Crystal & System & Theory & Sr–ligand Wiberg bond order (carboxyl O donor) & Sr–O$_{w}$ Wiberg bond index (min) & WBI_max(Sr–OH₂) \\
\hline
monocation [Sr(C$_{2}$H$_{4}$NO$_{2}$)(H$_{2}$O)$_{7}$]⁺ in water solution & dodecahedral, singlet, ligand bound by 1 carboxyl O; ligand, in any protonation state: glycinate & ωB97M-V/SMD//B3LYP-D4 with no outer waters & 0.05 & 0.04 & 0.06 \\